Calculated properties

compound & space group & system & functional & plasma energy ħω_p from σ$_1$(ω) below 0.5 eV in dynamical mean-field theory [eV] \\
\hline
Mn$_3$Fe$_3$Ga$_2$ & No. 115 & double counting: fixed, bands: r2scan, kelvin: 600, wavelength: 5000 & r2SCAN+DMFT at 600 K with a fixed double counting, paramagnetic, from the conductivity under 0.5 eV & 4.04 \\